Simulation summary

We ran r2SCAN+rVV10 on YScC [P3m1] and found that its band centre from the Fermi level (filled shells, Sc 3d) is -1.70 eV and its band centre from the Fermi level (filled shells, C 2p) is -2.09 eV.

When Mg_Ga in strontium gallium oxide (Sr5Ga6O14) [P2_1/c] (lattice site 4e (0.27, 0.09, 0.75), growth environment where the defect forms most readily) is calculated with r2SCAN with HSE06 band edges, the formation energy with Fermi level in mid gap is 0.61 eV.

When lanthanum indium oxide (La3In5O12) [Ia-3d] (calculated at 300 K) is calculated with r²SCAN, the frequency below which heat is carried (50%) is 38 cm-1 and the frequency below which heat is carried (90%) is 92 cm-1.

We ran r²SCAN on the 189Os Mössbauer spectrum of Li8OsO6 [P-1] and found that its quadrupole coupling (Os) is 17.72 mm/s, its field gradient Vzz (Os) is 24.9 ×10²¹ V/m² and its field gradient's asymmetry (Os) is 0.45.

We ran PBE0 on the N_O-Sr_Zr complex in baddeleyite (ZrO2) (remark: N_O–Sr_Zr(+5) may not be converged; the host may rearrange around Sr_Zr(0)) and found that its binding energy (positive if they attract) (N_O(+5) + Sr_Zr(0) → N_O–Sr_Zr(+5)) is 1.13 eV.

We ran r2SCAN + SOC on CrSr3SbO7 [I4mm] and found that its magnetic anisotropy constant is -0.014 MJ/m³ and its magnetic anisotropy energy is -0.014 meV per magnetic atom.

We ran r²SCAN on Sc6MnSn2 [P-62m] and found that its mean spins by Hirshfeld partitioning (Mn) is 3.36 μB.

When the V-Fe-Ir-Pt compound VFeIrPt [Pmmm] is calculated with r²SCAN, the field gradient Vzz (Ir) is -9.05 ×10²¹ V/m², the field gradient's asymmetry (Ir) is 0.97, the quadrupole coupling size (Ir) is 178 MHz, the highest NQR line (Ir) is 102 MHz, the field gradient Vzz (Pt) is 12.9 ×10²¹ V/m² and the field gradient's asymmetry (Pt) is 0.05.

We ran r2SCAN+rVV10 with HSE06 band edges on P-4m2 AlInP2(001) [zincblende (100)] on I-42d MgGeP2(001), fit 2 (remark: not checked against measurements) and found that its valence offset (film less substrate) is 0.03 eV and its conduction offset (film less substrate) is 0.13 eV.

When manganese vanadium oxide (MnVO4) [C2/m] is calculated with r2SCAN + SOC, the orbital moments (spins along b, Mn) is -0.003 μB.

When Na2Mn2Br7 [C2/m] is calculated with r2SCAN + SOC, the orbital moments (spins along [1 0 0.77], Mn) is 0.027 μB and the orbital moments (spins along [1 0 −2], Mn) is 0.023 μB.

When the Mo-Pt-Au compound MoPt2Au [P4/mmm] is calculated with r²SCAN, the field gradient Vzz (Au) is 9.93 ×10²¹ V/m², the field gradient's asymmetry (Au) is 0.00, the quadrupole coupling size (Au) is 131 MHz and the highest NQR line (Au) is 65.7 MHz.

When the Mn-Cu-Au compound MnCuAu2 [Pmmn] is calculated with r²SCAN, the field gradient Vzz (Au) is -4.75 ×10²¹ V/m², the field gradient's asymmetry (Au) is 0.08, the quadrupole coupling size (Au) is 62.8 MHz and the highest NQR line (Au) is 31.4 MHz.

We ran r2SCAN with HSE06 band edges on Ba on Mg's site in Ba2Mg3F10 [C2/m] (site 4i at 0.43 0 0.55, in the growth that favours it most) and found that its formation energy with Fermi level in mid gap is 2.15 eV.

When the Cr-Pt-Zn compound CrPt6Zn [P4/mmm] is calculated with r2SCAN + SOC, the orbital moments (spins along a, Cr) is 0.124 μB.

When the Ni-Pd-Zn compound NiPd9Zn2 [P4/mmm] is calculated with r²SCAN, the spin polarisation at Fermi level is -22 %.

We ran r²SCAN on the Pd-Au compound Pd3Au [Pmmn] and found that its field gradient Vzz (Au) is -1.01 ×10²¹ V/m², its field gradient's asymmetry (Au) is 0.96, its quadrupole coupling size (Au) is 13.4 MHz and its highest NQR line (Au) is 7.65 MHz.

When B2 PrMg(100)/hexagonal PbI2(0001) [4H polytype] is calculated with r2SCAN+rVV10 with HSE06 band edges (remark: this method failed a lab check: a barrier's change between two metals on one substrate; 4f levels left out), the electron barrier is 0.03 eV.

When Bi3Mn4O15N [P312] is calculated with r2SCAN+U+rVV10, the rms displacement along one axis at 298 K (Bi) is 0.075 Å, the rms displacement along one axis at 298 K (Mn) is 0.065 Å, the rms displacement along one axis at 298 K (N) is 0.115 Å and the rms displacement along one axis at 298 K (O) is 0.111 Å.

When the Ni-Pt-Au compound NiPtAu2 [P4mm] is calculated with r2SCAN + SOC, the orbital moments (spins along c, Pt) is 0.092 μB, the orbital moments (spins along [110], Ni) is 0.039 μB and the orbital moments (spins along [110], Pt) is 0.098 μB.

We ran r²SCAN on the Ba-Pt-Au-In compound Ba2PtAu3In4 [P-4m2] and found that its field gradient Vzz (Pt) is 15.6 ×10²¹ V/m² and its field gradient's asymmetry (Pt) is 0.00.

When Ta3Fe on amorphous SiO2 is calculated with r²SCAN (remark: a learned potential made the glass), the unrelaxed work of separation is 2.396 J/m².

When gold indium antimonide (Au2InSb) [P-6m2] is calculated with r²SCAN, the field gradient Vzz (Au) is -12.6 ×10²¹ V/m², the field gradient's asymmetry (Au) is 0.00, the quadrupole coupling size (Au) is 167 MHz and the highest NQR line (Au) is 83.6 MHz.

We ran r2SCAN with HSE06 band edges on Mg_Sc in scandium niobium oxide (ScNbO4) [Pnc2] (growth conditions giving the lowest defect formation energy) and found that its formation energy with Fermi level in mid gap is 0.41 eV.